DFT results

| formula | system | theory | remark | length of the C–H bond [angstrom] | height above the topmost non-hydrogen atom of the adsorbate-free surface [angstrom] |
|---|---|---|---|---|---|
| α-cristobalite SiO2(101) slab terminated by 2.4 Me3SiO and 2.4 OH groups per nm² of surface | C atom (in a molecule with no bond to the surface; bonded to 3 H and C; C-C 1.53 Å) of intact adsorbed 2,2,6,6-tetramethyl-3,5-heptanedione (enol), surface coverage 0.61 nm⁻² | r2SCAN+rVV10 | one of several forms of this termination | 1.09 | -0.9 |